First-principles data

formula, symmetry, case, theory, result, lab value
Sc2InN3, #71, at 4 GPa, PET-MAD-S 1.6 (machine-learned potential), wavenumber of the lowest-lying optical phonon at the Brillouin zone centre (negative if imaginary) 156.1 cm-1, -
baddeleyite-type TiO2, P21/c, -, DFT-PBEsol, wavenumber of the lowest-lying optical phonon at the Brillouin zone centre (negative if imaginary) 136.2 cm-1; average ε_∞ 7.721; long-wavelength index of refraction (isotropic average) 2.779, "TiO2 (phase not stated): refractive index = 2.71 (average index); TiO2 (rutile, P42/mnm): electronic permittivity = 7.3 (square of refractive index)"